Calculated properties

Task: estimate the r²SCAN result for HfVCAs (space group P63mc).
Answer: reflectance at a wavelength of 450 nm 45 %, reflectance at a wavelength of 550 nm 44 %, reflectance at a wavelength of 633 nm 49 % and reflectance at a wavelength of 650 nm 50 %

Task: estimate the r²SCAN result for the Ti-Nb-Zn compound TiNb2Zn6 (space group P6/mmm).
Answer: occupation n_3d per Ti atom 3.2, centre of gravity of the occupied Ti 3d states with respect to the Fermi energy -1.33 eV, occupation n_4d per Nb atom 4.9, centre of gravity of the occupied Nb 4d states with respect to the Fermi energy -1.93 eV, occupation n_3d per Zn atom 9.9 and centre of gravity of the occupied Zn 3d states with respect to the Fermi energy -7.32 eV

Q: What does r²SCAN give for La2RhIr3Ge4 (space group P-4m2)?
A: The bandgap calculated with spin–orbit coupling (SOC) is 0.00 eV.

Q: What does r2SCAN shifted to the HSE06 gap give for NaLaRhH5 (space group P4/nmm)?
A: The ordinary-ray index of refraction at a wavelength of 589 nm is 2.17 and the refractive index along the c axis at 589 nm is 2.51.

Q: What does r²SCAN give for CoFeS4 (cobalt iron sulfide) (space group P2/m)?
A: The occupation n_3d per Co atom is 7.7, the centre of gravity of the occupied Co 3d states with respect to the Fermi energy is -2.36 eV, the occupation n_3d per Fe atom is 6.8, the centre of gravity of the occupied Fe 3d states with respect to the Fermi energy is -2.24 eV, the occupation n_3p per S atom is 4.3 and the centre of gravity of the occupied S 3p states with respect to the Fermi energy is -5.45 eV.

Task: estimate the r2SCAN+U+rVV10 result for RbBiVI6 (rubidium bismuth vanadium iodide) (space group P312).
Answer: cell volume per atom 44 Å³ per atom

Q: What does r²SCAN give for V2Os3Si2 (vanadium osmium silicide) (space group R3m)?
A: The Fermi-level DOS projected onto V 3d orbitals (per eV per V atom) is 0.093, the Fermi-level DOS projected onto Os 5d orbitals (per eV per Os atom) is 0.034 and the Fermi-level DOS projected onto Si 3p orbitals (per eV per Si atom) is 0.007.

Task: estimate the r²SCAN result for NiPd2As2 (space group Ibam).
Answer: occupation n_3d per Ni atom 8.8, centre of gravity of the occupied Ni 3d states with respect to the Fermi energy -2.22 eV, occupation n_4d per Pd atom 9.2, centre of gravity of the occupied Pd 4d states with respect to the Fermi energy -3.30 eV, occupation n_4s per As atom 1.7 and centre of gravity of the occupied As 4s states with respect to the Fermi energy -11.38 eV

Q: What does r²SCAN give for cotunnite-type SrH2 (space group Pnma)?
A: The occupation n_1s per H atom is 1.6 and the VBM-referenced center of mass of the occupied H 1s partial DOS is -1.15 eV.

Q: What does HSE06 give for CoVO3 (space group P-1)?
A: The maximum absolute site-projected moment within Co spheres is 2.56 Bohr magnetons and the maximum absolute site-projected moment within V spheres is 0.77 Bohr magnetons.

Q: What does r²SCAN give for the 193Ir nuclear gamma resonance (NGR) spectrum of Na-Ir-In compound NaIrIn5 (space group P4/mmm)?
A: The Ir Mössbauer shift δ (w.r.t. Ir metal) is -0.41 mm/s.

Task: estimate the r2SCAN+U result for BaVO3 (barium vanadium oxide) (space group Cm).
Answer: 44 component of the elastic stiffness tensor in Voigt notation 42.2 GPa, 55 component of the elastic stiffness tensor in Voigt notation 35.3 GPa, 66 component of the elastic stiffness tensor in Voigt notation 65.3 GPa, 15 component of the elastic stiffness tensor in Voigt notation -5.8 GPa, 25 component of the elastic stiffness tensor in Voigt notation 1.0 GPa and 35 component of the elastic stiffness tensor in Voigt notation 4.0 GPa

Task: estimate the r²SCAN result for the Rh-Cu-Zn-Ga compound RhCuZnGa (space group Pmmm).
Answer: spectral width of the indefinite-permittivity range 0.00 eV and mean imaginary dielectric constant ε₂ due to interband transitions at wavelengths of 800 to 2500 nm 23

Task: estimate the r2SCAN+rVV10 result for K3LaY2Te6 (potassium lanthanum yttrium telluride) (space group C2/m).
Answer: computed min. direct gap 2.21 eV and bandgap calculated with spin–orbit coupling (SOC) 1.44 eV

Q: What does r2SCAN shifted to the HSE06 gap give for TlCoZrS3 (thallium cobalt zirconium sulfide) (space group P21/m)?
A: The computed blueshift of the absorption onset from the bandgap is 0.10 eV, the photon energy at which the direct absorption coefficient reaches 10 μm⁻¹ is 2.21 eV, the direct contribution to the absorption coefficient at 589 nm is 7.4 per μm and the photovoltaic efficiency limit of a 0.5 μm film from direct optical transitions is 29.4 %.

Task: estimate the r2SCAN+U result for LiCrSi2O6 pyroxene (space group P21/c).
Answer: m*_DOS (electrons) 12 m_e, effective density of states in the conduction band at 300 K 1e+21 cm⁻³, energy difference from the first conduction band to the next with the same spin 0.00 eV, hole effective mass m_h* 13 m_e, hole density-of-states effective mass 12 m_e and effective density of states for holes at T = 300 K 1.1e+21 cm⁻³